DFT results

Task: estimate the GGA-PBEsol result for niobium-site chromium in tetragonal HfNb2Mo [#123] (1 in 16).
Answer: electronic DOS in a window of about ±0.4 eV centered on the Fermi energy 1.157 states/eV per atom

Task: estimate the HSE result for CeRu2P2 [I4/mmm].
Answer: electronic DOS in a window of about ±0.4 eV centered on the Fermi energy 0.382 states/eV per atom

Task: estimate the optB88-vdW result for tetragonal CdPbS2 [#123].
Answer: electronic DOS in a window of about ±0.4 eV centered on the Fermi energy 0.155 states/eV per atom

Q: What does GGA-PBEsol give for titanium-site lead in FeB-type TiB (25% Pb)?
A: The electronic DOS in a window of about ±0.4 eV centered on the Fermi energy is 0.353 states/eV per atom.

Task: estimate the rev-vdW-DF2 result for zirconium-site niobium in rocksalt ZrC [#225] (1 in 16).
Answer: electronic DOS in a window of about ±0.4 eV centered on the Fermi energy 0.176 states/eV per atom

Q: What does r²SCAN give for uranium-site yttrium in tetragonal LiUN2 [#141] (25% Y)?
A: The electronic DOS in a window of about ±0.4 eV centered on the Fermi energy is 0.276 states/eV per atom, the DOS spin polarization near EF is 32.09 %, the net magnetic moment of the simulation cell (spin only) is 1 μB and the maximum spin magnetic moment on a single atom is 0.817 μB.

Task: estimate the optB88-vdW result for cubic Pt3Al.
Answer: electronic DOS in a window of about ±0.4 eV centered on the Fermi energy 0.624 states/eV per atom

Q: What does GGA-PBEsol give for Ti2NbCo8Al [Fmmm] (remark: doubtful: the average over energy may be far from the value at the Fermi level itself, and can even change the other way)?
A: The electronic DOS in a window of about ±0.4 eV centered on the Fermi energy is 1.051 states/eV per atom.